First-principles data

According to hybrid DFT (HSE06), AlScSrBaPo5 [Pnma, No. 62] has a theoretical lowest direct bandgap of 1.17 eV.

According to hybrid DFT (HSE06), copper aluminum ditelluride (CuAlTe2) [Pmc21, No. 26] has a theoretical lowest direct bandgap of 1.75 eV. As measured, CuAlTe2 (I-42d) has a band gap of 2.06 eV (approximate).

According to hybrid DFT (HSE06), TmNdS3 [Cmcm, No. 63] (remark: 4f levels left out) has a theoretical lowest direct bandgap of 1.89 eV.

At the hybrid DFT (HSE06) level, pyrochlore cadmium pyroniobate shows a theoretical lowest direct bandgap of 4.01 eV.